Simulation summary

Co₂WB₄ in Immm by DFT (r2SCAN) → λ × mean-squared phonon energy 362 meV², α²F-weighted log-average phonon energy from r2SCAN 32.5 meV
TaSiAs in P4/nmm by DFT (r2SCAN) → λ × mean-squared phonon energy 171.3 meV², α²F-weighted log-average phonon energy from r2SCAN 18.9 meV
Al₂ScGe in I4/mmm by DFT (r2SCAN) → λ × mean-squared phonon energy 173 meV², r2SCAN logarithmically averaged phonon energy ħω_log, with the spin-orbit coupling correction if any 17.9 meV
Ba2Ag3InSn4 in P-4m2 by Eliashberg theory (on r2SCAN's linear response, with PBEsol's spin-orbit correction) → λ × mean-squared phonon energy 53.8 meV², r2SCAN logarithmically averaged phonon energy ħω_log, with the spin-orbit coupling correction if any 6.1 meV
Al₃PtSc₃Si₂ in P-62m by Eliashberg theory (on r2SCAN's linear response, with PBEsol's spin-orbit correction) → λ × mean-squared phonon energy 336 meV², r2SCAN logarithmically averaged phonon energy ħω_log, with the spin-orbit coupling correction if any 21.9 meV
Co3NiSi8 in Pm-3m by DFT (r2SCAN) → λ × mean-squared phonon energy 368 meV², r2SCAN logarithmically averaged phonon energy ħω_log, with the spin-orbit coupling correction if any 28.7 meV
Ru₂ZrHf in Fm-3m by DFT (r2SCAN) → λ × mean-squared phonon energy 62.8 meV², α²F-weighted log-average phonon energy from r2SCAN 20.0 meV
VW in Cmmm by Eliashberg theory (on r2SCAN's linear response, with PBEsol's spin-orbit correction) → λ × mean-squared phonon energy 296 meV², r2SCAN logarithmically averaged phonon energy ħω_log, with the spin-orbit coupling correction if any 19.9 meV
L10 PdZn in P4/mmm by DFT (r2SCAN) → λ × mean-squared phonon energy 43.8 meV², r2SCAN logarithmically averaged phonon energy ħω_log, with the spin-orbit coupling correction if any 13.2 meV
CuBa in P6₃/mmc by DFT (r2SCAN) → λ × mean-squared phonon energy 19.8 meV², α²F-weighted log-average phonon energy from r2SCAN 8.5 meV
CaAg2Ge2 in I4/mmm by DFT (r2SCAN) → λ × mean-squared phonon energy 76.7 meV², r2SCAN logarithmically averaged phonon energy ħω_log, with the spin-orbit coupling correction if any 12.9 meV
Al₅Pt₃Th₂ in Cmc2₁ by DFT (r2SCAN) → λ × mean-squared phonon energy 115 meV², α²F-weighted log-average phonon energy from r2SCAN 12.3 meV
Pd₂NiCa₂ in Immm by DFT (r2SCAN) → λ × mean-squared phonon energy 29 meV², α²F-weighted log-average phonon energy from r2SCAN 13.1 meV
AgPt₅Ba₁₂ in C2/m by DFT (r2SCAN) → λ × mean-squared phonon energy 9.38 meV², α²F-weighted log-average phonon energy from r2SCAN 6.1 meV
Y₄N₃ in R-3m by DFT (r2SCAN) → λ × mean-squared phonon energy 284 meV², r2SCAN logarithmically averaged phonon energy ħω_log, with the spin-orbit coupling correction if any 30.4 meV
BiAc₄Te₃ in I4/mmm by Eliashberg theory (on r2SCAN's linear response, with PBEsol's spin-orbit correction) → λ × mean-squared phonon energy 32.3 meV², r2SCAN logarithmically averaged phonon energy ħω_log, with the spin-orbit coupling correction if any 7.7 meV